Computed values

ScCu₄In₃O₈ (P2/m), neutral V_Cu defect (site 2 of 2), 32 atoms/cell by r2SCAN -> average displacement of first-nearest-neighbor atoms away from the defect site 0.057 Å, largest atomic shift in the host crystal 0.098 Å
Ta₅WC₆ (C2/m), neutral V_C defect (next to 6 Ta), 36 atoms/cell by r2SCAN -> average displacement of first-nearest-neighbor atoms away from the defect site 0.042 Å, largest atomic shift in the host crystal 0.074 Å
ordered CdS₀.₆Te₀.₄ (Cm), neutral S_Cd defect (site 4 of 5), 30 atoms/cell by HSE06 -> average displacement of first-nearest-neighbor atoms away from the defect site 0.000 Å, largest atomic shift in the host crystal 0.245 Å
In₃Ga₄P₄As₃ (R3m), neutral V_Ga defect (next to 1 As and 3 P), 42 atoms/cell by r2SCAN -> average displacement of first-nearest-neighbor atoms away from the defect site 0.008 Å, largest atomic shift in the host crystal 0.167 Å
RaThN₂ (P6₃/mmc), neutral Th_Ra defect, 32 atoms/cell by r2SCAN -> average displacement of first-nearest-neighbor atoms away from the defect site -0.429 Å, largest atomic shift in the host crystal 0.429 Å
ordered In₀.₇₅Ga₀.₂₅Te₀.₅Se₀.₅ (P3m1), neutral V_Se defect (site 1 of 4), 48 atoms/cell by rVV10 -> average displacement of first-nearest-neighbor atoms away from the defect site -0.501 Å, largest atomic shift in the host crystal 0.506 Å
La₃Pt₂ (R3̄), neutral V_La defect (10-fold site), 30 atoms/cell by r2SCAN (remark: doubtful: a label or description may not fit the structure that was computed) -> average displacement of first-nearest-neighbor atoms away from the defect site -0.287 Å, largest atomic shift in the host crystal 3.007 Å
Mg₂LaAg (F4̄3m), neutral V_Ag defect, 64 atoms/cell by r2SCAN -> average displacement of first-nearest-neighbor atoms away from the defect site -0.027 Å, largest atomic shift in the host crystal 0.200 Å
Sc2ZnVO6 (P1), neutral O vacancy (site 5 of 6), 30-atom cell by r2SCAN -> average displacement of first-nearest-neighbor atoms away from the defect site 0.203 Å, largest atomic shift in the host crystal 0.351 Å
Ta₃GaC₂ (P6₃/mmc), neutral V_C defect, 48 atoms/cell by r2SCAN -> average displacement of first-nearest-neighbor atoms away from the defect site -0.007 Å, largest atomic shift in the host crystal 0.060 Å
ordered In₀.₁₂₅Ga₀.₈₇₅Te₀.₁₂₅Se₀.₈₇₅ (P3m1), neutral In_Ga defect (site 4 of 7), 48 atoms/cell by rVV10 -> average displacement of first-nearest-neighbor atoms away from the defect site 0.150 Å, largest atomic shift in the host crystal 0.150 Å
TiTa2Mo3 (P4/mmm), neutral Mo vacancy (next to 8 Ta), 24-atom cell by r2SCAN -> average displacement of first-nearest-neighbor atoms away from the defect site -0.011 Å, largest atomic shift in the host crystal 0.030 Å
Zr₄Ru₅Ga (P4/mmm), neutral V_Zr defect (14-fold site), 40 atoms/cell by r2SCAN -> average displacement of first-nearest-neighbor atoms away from the defect site -0.016 Å, largest atomic shift in the host crystal 0.172 Å
ZnInNO (Pca2₁), neutral V_O defect, 32 atoms/cell by r2SCAN -> average displacement of first-nearest-neighbor atoms away from the defect site -0.055 Å, largest atomic shift in the host crystal 0.307 Å
CaLa9Y2 (P4/mmm), neutral La vacancy (site 1 of 4), 24-atom cell by r2SCAN -> average displacement of first-nearest-neighbor atoms away from the defect site 0.031 Å, largest atomic shift in the host crystal 0.066 Å
U₂Ir₂Sn (P4/mbm), neutral V_Sn defect, 30 atoms/cell by PBEsol -> average displacement of first-nearest-neighbor atoms away from the defect site -0.040 Å, largest atomic shift in the host crystal 0.068 Å
Pd₂Au (I4/mmm), neutral V_Pd defect, 27 atoms/cell by r2SCAN -> average displacement of first-nearest-neighbor atoms away from the defect site -0.034 Å, largest atomic shift in the host crystal 0.050 Å
AgZn₅Ga₄ (R3̄m), neutral V_Ag defect, 40 atoms/cell by r2SCAN (remark: doubtful: the cell, or its vacuum, may be too small for this result) -> average displacement of first-nearest-neighbor atoms away from the defect site -0.079 Å
Ta3Cr (P4/mmm), neutral Ta-on-Cr antisite, 32-atom cell by r2SCAN -> average displacement of first-nearest-neighbor atoms away from the defect site 0.071 Å, largest atomic shift in the host crystal 0.072 Å
Ti₂Ru₃Ni₂Al₃ (P4mm), neutral V_Ti defect (next to 1 Al, 8 Ru and 5 Ti), 40 atoms/cell by r2SCAN -> average displacement of first-nearest-neighbor atoms away from the defect site -0.023 Å, largest atomic shift in the host crystal 0.113 Å
Y₆CoSn₂ (P31m), neutral Y_Sn defect, 27 atoms/cell by r2SCAN -> average displacement of first-nearest-neighbor atoms away from the defect site 0.108 Å, largest atomic shift in the host crystal 0.535 Å
PrFe4As12 (Im-3), neutral As vacancy, 34-atom cell by PBEsol -> average displacement of first-nearest-neighbor atoms away from the defect site 0.092 Å, largest atomic shift in the host crystal 0.155 Å
ScCo₄Au (F4̄3m), neutral Au_Co defect, 24 atoms/cell by r2SCAN -> average displacement of first-nearest-neighbor atoms away from the defect site 0.111 Å, largest atomic shift in the host crystal 0.127 Å
Cd7HgS2Se6 (P3m1), neutral Cd vacancy (site 2 of 3), 32-atom cell by r2SCAN -> average displacement of first-nearest-neighbor atoms away from the defect site -0.130 Å, largest atomic shift in the host crystal 0.215 Å
CuTiZrS₄ (Imma), neutral V_Ti defect, 28 atoms/cell by r2SCAN -> average displacement of first-nearest-neighbor atoms away from the defect site 0.091 Å, largest atomic shift in the host crystal 0.172 Å
Cu₂BiInSe₄ (I4̄2m), neutral V_Se defect, 32 atoms/cell by r2SCAN -> average displacement of first-nearest-neighbor atoms away from the defect site 0.053 Å, largest atomic shift in the host crystal 0.724 Å
VGeO₄ (I4̄), neutral Vac_Ge defect, 30 atoms/cell by r2SCAN -> average displacement of first-nearest-neighbor atoms away from the defect site 0.297 Å, largest atomic shift in the host crystal 0.372 Å
PtAgCuAl₃ (Pmm2), neutral Al_Cu defect, 24 atoms/cell by r2SCAN -> average displacement of first-nearest-neighbor atoms away from the defect site 0.098 Å, largest atomic shift in the host crystal 0.184 Å
CuHf₂Bi₃ (P4̄m2), neutral V_Bi defect (5-fold site), 24 atoms/cell by r2SCAN -> average displacement of first-nearest-neighbor atoms away from the defect site 0.154 Å, largest atomic shift in the host crystal 0.495 Å
rock salt AmP, neutral P_Am defect, 32 atoms/cell by PBEsol -> average displacement of first-nearest-neighbor atoms away from the defect site -0.068 Å, largest atomic shift in the host crystal 0.068 Å
Ga8P7As (Fmm2), neutral As-on-Ga antisite (site 4 of 4), 32-atom cell by r2SCAN -> average displacement of first-nearest-neighbor atoms away from the defect site 0.141 Å, largest atomic shift in the host crystal 0.184 Å
CrNi₇ (P4/mmm), neutral V_Ni defect (site 2 of 3), 32 atoms/cell by PBEsol -> average displacement of first-nearest-neighbor atoms away from the defect site -0.033 Å, largest atomic shift in the host crystal 0.050 Å